formula & symmetry & method & volume [Å³ per atom] \\
\hline
La$_2$FeReN$_5$ & P4/mcc, tetragonal & r2SCAN meta-GGA & 12.9 \\
Ca$_2$Sn$_2$Si$_3$O$_{12}$ & I4$_1$/acd, tetragonal & r²SCANh & 11.8 \\
Cs2Cr3NpO12 & R3 & r2SCAN meta-GGA & 16.7 \\
(C2H3N)2(Br2) & C2/m & r²SCAN+rVV10 & 13.2 \\